Simulation summary

Compound, Symmetry, System, Theory, Remark, Result
GaN, -, "vacancy–F defect pair (Va_Ga–F_i), N↑ − N↓ equivalent to 1 μB at q = +1 and 2 μB at q = 0", HSE, the spin is unsure; may be a broken-symmetry spin state; the same atoms are lower as another defect, (+1/0) donor level above the valence band 1.10 eV; (+1/0) donor level below the conduction band 2.12 eV
MgZnO2, Pmc21, "Gd on Mg's site, an ordered alloy", DD-RSH-CAM + a hydrogenic model with r2SCAN's band mass, the host's gap may be too wide; this method missed its lab check; 4f levels left out, (+1/0) donor level above the valence band 5.65 eV; (+1/0) donor level below the conduction band 0.08 eV
Cl on Se's site beside a vacancy of Se in the same plane in free-standing monolayer 2H-MoSe2, -, -, rev-vdW-DF2, such values missed their lab check, (+1/0) donor level above the valence band 0.53 eV; (+1/0) donor level below the conduction band 0.97 eV; vacuum-aligned ε(+1/0) -5.01 eV; (0/−1) acceptor level above the valence band 1.48 eV; (0/−1) acceptor level below the conduction band 0.02 eV; vacuum-aligned ε(0/-1) -4.06 eV
rutile TiO2, -, "substitutional Re impurity at the Ti site (Re_Ti), N↑ − N↓ equivalent to 3 μB at q = 0 and 4 μB at q = -1", HSE, the spin is unsure; depends on the cell's size, (0/−1) acceptor level above the valence band 3.12 eV; (0/−1) acceptor level below the conduction band 0.30 eV
Lu substituting for W in free-standing monolayer 2H-WS2, -, -, r2SCAN+rVV10, such values missed their lab check, (+1/0) donor level above the valence band -0.13 eV; (+1/0) donor level below the conduction band 2.11 eV; vacuum-aligned ε(+1/0) -6.09 eV; (0/−1) acceptor level above the valence band 0.79 eV; (0/−1) acceptor level below the conduction band 1.19 eV; vacuum-aligned ε(0/-1) -5.16 eV
rutile GeO2, P42/mnm, substitutional Rh impurity at the Ge site (Rh_Ge), DD-RSH-CAM, less sure for a partly filled d or f shell; the host's gap may be too wide, (+1/0) donor level above the valence band 1.23 eV; (+1/0) donor level below the conduction band 3.96 eV; (0/−1) acceptor level above the valence band 2.58 eV; (0/−1) acceptor level below the conduction band 2.62 eV
monoclinic Ga2O3, -, "Be–Zn defect pair (Be_Ga–Zn_Ga), most stable configuration of each charge state", DD-r2SCAN, not checked against measurements, "(0/−1) acceptor level above the valence band 1.74 eV; pressure coefficient of the (0/-1) transition level relative to the valence band maximum -22 meV/GPa; shift per unit pressure of the (0/-1) trap depth measured from the conduction band edge, EC − ET 67 meV/GPa"
zircon-type ZrSiO4, -, substitutional Li impurity at the Si site (Li_Si), r2SCAN with HSE06 band edges + a polaron self-interaction correction, an unsure finite-size correction; the host's gap may be too narrow; the carriers probably lie mostly on the host's atoms, (−2/−3) triple acceptor level above the valence band 2.18 eV; (−2/−3) triple acceptor level below the conduction band 4.27 eV
GaAs, -, "As–vacancy defect pair (As_Ga–Va_Ga), N↑ − N↓ equivalent to 2 μB at q = +1 and 1 μB at q = 0", HSE, the same atoms are lower as another defect; the spin is unsure, (+1/0) donor level above the valence band 0.11 eV; (+1/0) donor level below the conduction band 1.24 eV
HfSiO4, I41/amd, Gd on Hf's site, r2SCAN with HSE06 band edges + a polaron self-interaction correction, the host's gap may be too narrow; this method missed its lab check; 4f levels left out, (0/−1) acceptor level above the valence band 0.85 eV; (0/−1) acceptor level below the conduction band 6.40 eV
Si, -, "B–Fe defect pair (B_Si–Fe_i), N↑ − N↓ equivalent to 4 μB at q = +1 and 3 μB at q = 0", DD-r2SCAN, -, (+1/0) donor level above the valence band 0.02 eV; (+1/0) donor level below the conduction band 1.12 eV
MgO, Fm-3m, "Ga on Mg's site next to Ga on Mg's site, in its lowest form at each charge", r²SCAN, the pair may not be bound; not checked against measurements, "(+2/0) transition level above the valence band 4.49 eV; pressure coefficient of the (+2/0) transition level relative to the valence band maximum 36 meV/GPa; shift per unit pressure of the (+2/0) trap depth measured from the conduction band edge, EC − ET 25 meV/GPa"
interstitial O in amorphous In-Ga-Zn oxide (In:Ga:Zn = 10:1:1), -, "at a site where it rests at charge 0 as a peroxide ion, with O bonded to In at 2.12 Å, Ga at 2.15 Å, and O bonded to In at 2.17 Å, In at 2.18 Å", r²SCAN, "a learned potential made the glass; not checked against measurements, and a related check on crystals missed; one site in one model; includes a lasting rearrangement of the glass", (0/−2) transition level above the valence band 0.40 eV
ordered AlSb0.75As0.25, P-43m, "substitutional Co impurity at the Al site (Co_Al), ordered phase of the alloy", r2SCAN+rVV10 with HSE06 band edges, "not converged with the cell's size; spin-orbit coupling matters here, and is left out; less sure for a partly filled d or f shell; this method missed its lab check", (0/−1) acceptor level above the valence band 0.34 eV; (0/−1) acceptor level below the conduction band 1.08 eV
ordered Ga0.875Al0.125As, F-43m, "substitutional Sb impurity at the Al site (Sb_Al), ordered phase of the alloy", G0W0 from r2SCAN + r2SCAN relaxation energies, "spin-orbit coupling matters here, and is left out; not converged with the cell's size; not checked against measurements", (+2/+1) double donor level above the valence band 0.85 eV; (+1/0) donor level above the valence band 1.27 eV
AlN, -, "B–Be defect pair (B_Al–Be_Al), most stable configuration of each charge state", DD-r2SCAN, not checked against measurements, "(0/−1) acceptor level above the valence band 2.03 eV; pressure coefficient of the (0/-1) transition level relative to the valence band maximum -15 meV/GPa; shift per unit pressure of the (0/-1) trap depth measured from the conduction band edge, EC − ET 59 meV/GPa"
ordered GeSe0.75S0.25, P-1, "substitutional Pt impurity at the Ge site (Pt_Ge), ordered alloy, Wyckoff 2i, site coordination 1 S + 2 Se, d_avg = 2.53 Å", HSE, "spin-orbit coupling matters here, and is left out; less sure for a partly filled d or f shell", (0/−2) transition level above the valence band 0.80 eV; (0/−2) transition level below the conduction band 0.67 eV
ordered Ga0.5Al0.5Sb, P-4m2, "substitutional Ru impurity at the Al site (Ru_Al), ordered phase of the alloy", DD-RSH-CAM, "spin-orbit coupling matters here, and is left out; less sure for a partly filled d or f shell", (+1/0) donor level above the valence band 0.38 eV; (+1/0) donor level below the conduction band 0.78 eV; (0/−1) acceptor level above the valence band 0.68 eV; (0/−1) acceptor level below the conduction band 0.48 eV
beta-Si3N4, P63/m, "Ge on Si's site next to P on Si's site, net spin 0 μB at charge +1 and 1 μB at charge 0", r²SCAN, one charge is never the lowest (negative U); this method missed its lab check, (+1/0) donor level above the valence band 3.88 eV; (+1/0) donor level below the conduction band 1.11 eV
BiSbTe3, P2/m, "substitutional Ag impurity at the Bi site (Ag_Bi), ordered phase of the alloy", r2SCAN+rVV10 with HSE06 band edges + a hydrogenic model with r2SCAN's band mass, "an unsure finite-size correction; spin-orbit coupling matters here, and is left out; less sure for a partly filled d or f shell; this method missed its lab check", (0/−1) acceptor level above the valence band 0.00 eV; (0/−1) acceptor level below the conduction band 0.60 eV; (−1/−2) double acceptor level above the valence band 0.00 eV; (−1/−2) double acceptor level below the conduction band 0.60 eV
C-type Sc2O3, -, "substitutional Rh impurity at the Sc site (Rh_Sc), substitutional site 8a, coordination number 6 with O ligands, mean bond length at the site 2.12 Å", r2SCAN with HSE06 band edges, less sure for a partly filled d or f shell; the host's gap may be too narrow, (−1/−2) double acceptor level above the valence band 4.36 eV; (−1/−2) double acceptor level below the conduction band 1.34 eV
ordered In0.125Al0.875N, Cm, "interstitial Cl (Cl_i), ordered phase of the alloy", HSE, a lower state may be missing; not converged with the cell's size; the host's gap may be too narrow; this method missed its lab check, (+1/−1) transition level above the valence band 3.18 eV; (+1/−1) transition level below the conduction band 1.36 eV
Mo_i in amorphous Zn2SiO4, -, average of the lowest-energy sites of the cells, PBEsol on r2SCAN geometries, not checked against measurements; a learned potential made the glass, (+4/+3) transition level above the valence band 0.98 eV
Si_Sn in a puckered SnS single layer without substrate, -, -, r2SCAN+rVV10, the same atoms are lower as another defect; such values missed their lab check, (+2/+1) double donor level above the valence band -0.20 eV; (+2/+1) double donor level below the conduction band 2.07 eV; vacuum-aligned ε(+2/+1) -5.15 eV; (+1/0) donor level above the valence band 0.41 eV; (+1/0) donor level below the conduction band 1.46 eV; vacuum-aligned ε(+1/0) -4.55 eV